HBr/Si(100) at a coverage of 6.8 HBr per nm² (starting from the clean p(2×2) buckled-dimer surface), recoil ejection of SiBr3(SiH) from the surface, SiBr3(SiH) with 2 Si-Si bonds to the surface given a translational kick straight out along the normal, its Si starting 3.10 Å under the highest atom, in a 1.18 nm² cell at 0 K by r2SCAN molecular dynamics (remark: not checked against measurements) => estimated asymptotic outward kinetic energy of SiBr3(SiH) for an initial recoil energy of 7.341 eV 0.08 eV, estimated asymptotic outward kinetic energy of SiBr3(SiH) for an initial recoil energy of 7.745 eV 0.26 eV